- InGaZnO4 (indium gallium zinc oxide) in P2/m, Ag_Ga defect, Ga and Zn ordered in rows, charge -1, spin 1/2, about Cs symmetry, nucleus: O with 1 Ga at 1.90 Å, 2 Zn at 2.02 Å and 1 Ag at 2.15 Å, 2.15 Å from the atom with the most spin: r2SCAN on HSE06 geometries (remark: in a test radical the isotropic part was over 25% off the all-electron value) ¹⁷O A_iso -57.8 MHz, anisotropic part b of the ¹⁷O hyperfine interaction (A∥ = a_iso + 2b) -28.5 MHz
- tetragonal (P42/nmc) ZrO2 co-doped with 3.12 at.% Mg and 6.25 at.% Nb (cation basis), fully relaxed Zr29Nb2MgO64 supercell, one special quasi-random structure: LDA (remark: not checked against measurements) mean electronic dielectric constant 5.62
- dissociative electron attachment to gas-phase AsO2H yielding AsO2⁻ + H: ωB97M-V//ωB97X-D3(BJ) (remark: not checked against measurements) 0 K thermochemical limit for the reaction -1.14 eV
- antipolar orthorhombic (Pbca) HfO2 with Al on 6.25% of the cation sites and compensating vacancies on 1.56% of the O sites, with the dopants filling adjacent cation planes in turn, normal to the polar phase's b axis, fully relaxed Hf30Al2O63 supercell: HSE06 on r2SCAN+rVV10 geometries (remark: not checked against measurements) energy of the highest filled state with respect to the polar Pca2_1 phase's, with the anions as the alignment reference -0.04 eV, conduction band minimum relative to that of the polar Pca21 phase (aligned at the anions) -0.13 eV
- electron-induced cleavage of a free Zr(NCO)4 molecule into neutral Zr(NCO)3, the NCO⁺ fragment ion and 2 outgoing electrons: B2GP-PLYP-D3(BJ)//ωB97X-D3(BJ) (remark: not checked against measurements) 0 K thermochemical limit for the reaction 17.04 eV
- beta-Pd3Mg in Pm-3m: r2SCAN (remark: not checked against measurements) squared free-carrier (Drude) plasma energy 36.9 eV²
- wz-ZnO with a cation-site Mg concentration of 66.7%, (0001)-oriented film at -1% biaxial strain, single Mg32Zn16O48 special quasirandom structure, monodomain: r2SCAN (remark: not checked against measurements) piezoelectric coefficient e33 1.40 C m⁻², piezoelectric coefficient e31 -0.68 C m⁻², piezoelectric coefficient e15 -0.48 C m⁻², effective e31 of a clamped film -1.41 C m⁻²
- CuAl2 in I4/mcm, Br migration by the interstitial mechanism: r2SCAN+rVV10 on rescaled r2SCAN geometries (remark: not checked against measurements; the small cell strains the interstitial, raising its energy; the small cell strains the saddle, raising its energy; the whole cell distorts at a saddle, so it may depend much on the cell's size; one hop wasn't confirmed by a DFT saddle, so a barrier may be higher) migration barrier for 3D diffusion without ZPE correction 2.07 eV, activation energy for three-dimensional migration including r2SCAN zero-point energy 2.05 eV
- a-InGaZnO (In:Ga:Zn = 2:3:1), random atom, defect-free: HSE06 ΔSCF on r2SCAN geometries (remark: not checked against measurements; a learned potential made the glass) average Ga 2p chemical shift from the mean gallium binding energy in the defect-free film (4 sites) 0.21 eV, ΔBE(Ga 2p) relative to the Ga mean in the defect-free film (min of 4 sites) -0.15 eV, Ga 2p core-level binding energy shift relative to the Ga average in the defect-free film (maximum over 4 sites) 0.52 eV, 1σ scatter in ΔE_B(Ga 2p) over 4 sites 0.28 eV, average In 3d chemical shift from the mean indium binding energy in the defect-free film (4 sites) -0.27 eV, ΔBE(In 3d) relative to the In mean in the defect-free film (min of 4 sites) -0.65 eV
- one O-for-Si substitution 0.5 Å deep in tetragonal MoSi2(112) with Si termination, O shifts off the site during geometry optimization: rev-vdW-DF2 O height above the topmost atoms of the clean surface 0.73 angstrom, Δr(O) relative to the lattice site 1.55 angstrom, distance from the oxygen atom to its nearest silicon neighbor 1.70 angstrom, AIM atomic charge q_O -1.57 e, maximum atomic displacement d_max in the host 1.03 angstrom
- bare RuAl(110), Ga atom (bonded to 2 C, and to 2 Ru and Al of the surface) of intact adsorbed GaEt3, coverage 1.00 per nm²: RPBE ΔSCF on r2SCAN+rVV10 geometries (remark: not checked against measurements; partly dissociated, with a bond stretched by over 18%; at best metastable, as a reacted form is lower) core-level Ga 2p3/2 binding-energy shift (relative to Ga bonded to 3 C in gaseous GaEt3, after adding the adsorbate-free surface's work function) -1.90 eV
- the Σ79 (10 7 3)[-111] symmetric tilt grain boundary in bcc W: PBEsol + Landauer transport (remark: the same calculation in r2SCAN missed its lab check) RA product 1.20 fΩ m², mean electron reflectance 52.2 %, ballistic Landauer conductance per unit area 0.4362 ×10¹⁵ S/m²
- Ge(100)-(2×1) with one OH and one H coadsorbed on each dimer in a non-alternating arrangement along the row, Mo atom (in ClMoO2; bonded to 2 O and Cl, and to 2 O of the surface) of the adsorbed product of the step O-H* + MoO2Cl2 → O-MoO2Cl* + HCl, surface coverage 0.78 nm⁻²: PBEsol ΔSCF on r2SCAN+rVV10 geometries (remark: its lab check passed, but had no case like this; its calibration, in a metal, may not carry over; the product may have lower forms; less sure, as electrons probably drifted into a level that the hole pulls down; functionals disagree widely; less sure for a transition metal in a compound) molybdenum 3d5/2 ionisation energy referred to the adsorbate-free surface's vacuum level after calibration against a single measured line 236.03 eV
- second intermediate in the aqueous cleavage of the Hf-N bond of Hf(NH2)3-NHHf(NH2)3 (a cluster model of a nitrogen-rich nitride of Hf) by H3PO4, 3 further explicit waters, etchant at 1 mol/L, a path on which the metal first binds the new group; at this point: with the bond whole and a new group other than water on the metal: B3LYP-D4/C-PCM Hf(central)–N(leaving) bond length 2.272 angstrom
- amorphous In-Zn-O with In:Zn = 1:1, In atom (with a share of the trapped electrons; neighbours O at 2.25, 2.26, 2.31, 2.33 and 2.50 Å; nearest metal Zn at 3.04 Å; 2.6 Å from the defect) at interstitial H (charge -1; as a hydroxyl; nearest metals In at 2.6 Å, Zn at 2.6 Å, In at 2.6 Å, Zn at 2.7 Å and In at 2.9 Å): r2SCAN ΔSCF (remark: not checked against measurements; a learned potential made the glass; it may ionize in a larger cell; metals trap two of the electrons, and in HSE06 such forms are almost never as stable as charge +1; without the cell's charged background, about 0.2 eV higher per unit of positive charge) In 3d XPS binding energy shift vs. the mean over In atoms in the defect-free film -0.31 eV
- a-SrTiO3, reaction Ti-O + H2O → Ti-OH + H-O of one molecule with one Ti-O bond, for one 1.8 Å Ti–O bond chosen for a low-energy transition state, attacked Ti bonded to 5 O, leaving O bonded to 1 Ti and 3 Sr at 100°, 100° and 106° to that bond: PBE0-D3(BJ) on r2SCAN+rVV10 geometries (remark: a learned potential made the glass; the attacked bond doesn't fully break) calculated product-state energy gap of the cell at the Gamma point 5.55 eV
- a-InGaZnO (In:Ga:Zn = 5:1:3), O atom (bonded to 2 In and 2 Zn; 2.62 Å from the defect) at interstitial H (charge -1; as H on metal; nearest metals In at 1.8 Å, Zn at 1.9 Å, In at 2.3 Å, Ga at 2.5 Å and Zn at 3.4 Å): r2SCAN (remark: such values missed their lab check; a learned potential made the glass; usually not the lowest form at this charge) ¹⁷O NMR quadrupolar coupling parameter C_Q 2.50 MHz, η (EFG) 0.31
- the gas-phase dissociative ionization e⁻ + MgClI → MgCl + I⁺ + 2 e⁻: PBE0-D3(BJ)//ωB97X-D3(BJ) (remark: not checked against measurements) 0 K thermochemical limit for the reaction 13.69 eV
- β-Si3N4(0001) with 6.0 NH2 and 6.0 NH per nm², after replacing 0.7 NH2 per nm² by F, reaction NH2(surface) + HF(g) → F(surface) + NH3(g), 1.50 nm² cell: rev-vdW-DF2//r2SCAN+rVV10 (remark: not checked against measurements) average ΔE of reaction over the coverage range from zero to the present coverage -0.94 eV
- gaseous ReOF5⁺, doublet, cation of: pentafluorooxorhenium: ωB97X-D3(BJ) energy of zero-point vibrations 0.414 eV, lowest harmonic wavenumber ν̃_min 98 1/cm, highest harmonic frequency ω_max 1197 1/cm
- free pair of neutral sulfur and silver atoms, lowest electronic state identified: scalar-relativistic r2SCAN highest occupied orbital eigenvalue ε_H at 2 Å -5.43 eV, highest occupied orbital eigenvalue ε_H at 2.2 Å -5.38 eV
- antipolar orthorhombic (Pbca) ZrO2 with In on 3.12% of the cation sites and Ta on 3.12% of the cation sites, stress-free, one quasi-random Zr30InTaO64 cell: HSE06 on r2SCAN+rVV10 geometries (remark: not checked against measurements) energy of the highest filled state with respect to the polar Pca2_1 phase's, with the anions as the alignment reference -0.12 eV, conduction band minimum relative to that of the polar Pca21 phase (aligned at the anions) -0.13 eV
- interstitial Cu solute atom in hydrogenated amorphous silicon carbonitride SiCN:H (39% H), q = +1, cell-to-cell mean: PBEsol on r2SCAN geometries (remark: not checked against measurements; the glass is a bond-switching model) migration barrier over 10 Å from the lowest-energy site 1.40 eV
- tetragonal rutile stannic oxide, N_O defect, charge +3, spin 1, about C1 symmetry, nucleus: O with 1 N at 1.27 Å and 2 Sn at 2.30 to 2.31 Å, 1.27 Å from the atom with the most spin: r2SCAN on HSE06 geometries (remark: this charge is never the stable one) C_Q(¹⁷O) -8.57 MHz, net spin within the atom's Voronoi cell 0.435 electrons